{"compound": "the reaction (CH3)3CNH2* → (CH3)3CNH* + H* on Mo/N-terminated β-Mo2N(001)", "method": "optB88-vdW//rev-vdW-DF2", "remark": "not checked against measurements", "reaction energy for separately adsorbed reactants and products [eV]": -0.18}
{"compound": "amorphous Al2O3 with 7.2 OH per nm²", "system": "Mo(CO)6 adsorbed on a full inhibitor layer of bis(dimethylamino)dimethylsilane (bound by SiMe2(NMe2)2 + H* → SiC4H12N* + C2H7N; 1.8 per nm²), 1.11 nm² cell, gas at 10 Pa", "method": "transition-state theory on HSE06-D3(BJ)//r2SCAN+rVV10", "remark": "not checked against measurements; one patch of a glass that a learned potential made; the slab has a lower form; with estimated vibrations", "log10 of the fractional coverage of physisorbed or chemisorbed intact molecules in equilibrium with the gas at 250 °C, not counting reactions": -7.7}
{"compound": "Al2O3-on-In0.5Ga0.5As heterostructure with (110) substrate orientation", "system": "mean line of the regular Al atoms inside the amorphous Al2O3 in a stack", "method": "PBEsol on HSE06 geometries", "remark": "one small model of the interface; the alloy is an ordered stand-in; the frozen core made Al's shifts 12% off in test molecules", "std. dev. over atoms of the initial-state Al 2p BE shift [eV]": 0.32}
{"compound": "Al3Ni2", "space_group": "P-3m1, trigonal", "system": "D513 structure", "method": "DFT (r2SCAN)", "Bader charge of Al (on the site beside 5 Ni and 6 Al) [e]": 1.73, "Bader charge of Ni (on the site beside 8 Al and 3 Ni) [e]": -2.65, "Bader charge of Al (on the site beside 6 Ni and 6 Al) [e]": 1.84}
{"compound": "amorphous WO3 with 4.1 OH per nm² (a model of tungsten's native oxide)", "system": "reaction Ru(C6H6)(chd) → C12H13Ru* + H* (by C-H scission; Ru(C6H6)(chd) = (benzene)(1,3-cyclohexadiene)ruthenium), 1.46 nm² cell", "method": "rev-vdW-DF2//r2SCAN+rVV10", "remark": "not checked against measurements; one patch of a glass that a learned potential made", "adsorbed-product state energy with respect to the isolated reactants [eV]": 0.12}
{"compound": "the gas-phase dissociative electron attachment e⁻ + InOBr → InBr + O⁻", "method": "PBE0-D3(BJ)//ωB97X-D3(BJ)", "remark": "not checked against measurements", "thermodynamic threshold energy at 0 K [eV]": 0.75}
{"compound": "gas-phase dissociative electron attachment e⁻ + Sn(NEtMe)4 → Sn(NEtMe)3⁻ + NEtMe", "method": "ωB97M-V//ωB97X-D3(BJ)", "remark": "not checked against measurements", "thermodynamic threshold energy at 0 K [eV]": 0.14}
{"compound": "SiHCl3 adsorbed at the Ru/Si-terminated (110) face of CsCl-type RuSi", "method": "r2SCAN+rVV10//rev-vdW-DF2", "remark": "the same calculation in rev-vdW-DF2 missed its lab check on binding energies; some starts fell apart, so it may be short-lived", "harmonic Gibbs free energy of adsorption at 10 Pa and 200 °C [eV]": 0.67, "harmonic Gibbs free energy of adsorption at 10 Pa and 300 °C [eV]": 0.91, "harmonic Gibbs free energy of adsorption at 10 Pa and 400 °C [eV]": 1.14}
{"compound": "the gas-phase ion-pair formation e⁻ + Mg(OH)(OMe) → Mg(OMe)⁺ + OH⁻ + e⁻", "method": "r2SCAN-D4//ωB97X-D3(BJ)", "remark": "not checked against measurements", "thermodynamic threshold energy at 0 K [eV]": 10.27}
{"compound": "clean (0001) facet of Ru", "system": "reaction HfCp2Cl2 → Hf(C5H5)2Cl* + Cl* (HfCp2Cl2 = dichlorobis(cyclopentadienyl)hafnium) at a full inhibitor layer of aniline (bound by aniline → C6H6N* + ½ H2; 1.9 per nm²), less one molecule per cell,, surface cell area 1.57 nm², p = 10 Pa", "method": "transition-state theory on rev-vdW-DF2//r2SCAN+rVV10", "remark": "not checked against measurements; an unconfirmed saddle; with estimated vibrations", "log10 of the net rate per site in s⁻¹ at 150 °C, ignoring competing reactions": 4.0, "log10 of the net rate per site in s⁻¹ at 250 °C, ignoring competing reactions": 1.9, "log10 of the net rate per site in s⁻¹ at 350 °C, ignoring competing reactions": -0.7}
{"compound": "reaction H2* → 2 H* on Si-terminated C49-TiSi2(021) (axes a < c < b)", "method": "rev-vdW-DF2", "remark": "not checked against measurements", "reaction energy for separately adsorbed reactants and products [eV]": -0.77}
{"compound": "orthorhombic (Pca2_1) Hf0.5Zr0.5O2(001) ferroelectric capacitor with W(110) electrodes at zero bias", "system": "single-domain ordered alloy film of 8 cation planes, atomically sharp contacts to bcc tungsten strained to match it, P with respect to cubic fluorite, 1/6 additional oxygen per outermost cation at the upper contact, polarized toward that contact", "method": "RPBE on r2SCAN+rVV10 geometries", "remark": "not checked against measurements", "out-of-plane electric field in the film (negative when opposite to the polarization) [MV/cm]": 1.4}
{"compound": "B20 CoSi", "space_group": "P213", "system": "Ru on Co's site", "method": "DFT (PBEsol)", "remark": "not checked against measurements", "formation energy relative to the unstrained crystal at -1.5% hydrostatic volume strain [meV]": 130, "formation energy relative to the unstrained crystal at +1.5% hydrostatic volume strain [meV]": -123, "formation energy shift under -2% in-plane biaxial strain on (001) [meV]": 224, "formation energy shift under +2% in-plane biaxial strain on (001) [meV]": -188, "ΔE^f (σ ∥ [100], ε = -1%) [meV]": 38, "ΔE^f (σ ∥ [100], ε = +1%) [meV]": -35}
{"compound": "amorphous Si3N4 with 4.3 NH2 and 4.3 NH per nm²", "system": "tetraisopropoxohafnium adsorbed, 2.33 nm² cell, gas at 10 Pa", "method": "transition-state theory on rev-vdW-DF2//r2SCAN+rVV10", "remark": "not checked against measurements; one patch of a glass that a learned potential made; the slab has a lower form", "log10 of the fractional coverage of physisorbed or chemisorbed intact molecules in equilibrium with the gas at 250 °C, not counting reactions": -3.9}
{"compound": "gaseous RuOI2⁺", "system": "doublet, cation of: diiodooxoruthenium", "method": "ωB97X-D3(BJ)", "vibrational wavenumber in the harmonic approximation (mode 1 out of 6, lowest first) [1/cm]": 65, "vibrational wavenumber in the harmonic approximation (mode 2 out of 6, lowest first) [1/cm]": 85, "vibrational wavenumber in the harmonic approximation (mode 3 out of 6, lowest first) [1/cm]": 185, "vibrational wavenumber in the harmonic approximation (mode 4 out of 6, lowest first) [1/cm]": 252, "vibrational wavenumber in the harmonic approximation (mode 5 out of 6, lowest first) [1/cm]": 337, "vibrational wavenumber in the harmonic approximation (mode 6 out of 6, lowest first) [1/cm]": 1146}
{"compound": "MIM structure with a monoclinic HfO2(010) dielectric and TiN(001) electrodes", "system": "added O atom (bonded to 2 Hf at 2.02 to 2.10 Å and 1 Ti at 2.07 Å; 2.1 Å into the monoclinic HfO2(010) from the electrode's outer plane) at interstitial O (2.1 Å into the monoclinic HfO2(010) from the electrode's outer plane) in a stack", "method": "LAK ΔSCF on r2SCAN geometries", "remark": "atoms' shifts narrowly missed their lab check; one small model of the interface; the stack has a lower, rebuilt form; includes a wider rearrangement of the stack; atoms move off their sites; the shift's zero is unsure by a few tenths of an eV", "O 1s CLS vs. the average BE 3–5.5 Å from the metal in defect-free m-HfO2(010) [eV]": -0.76}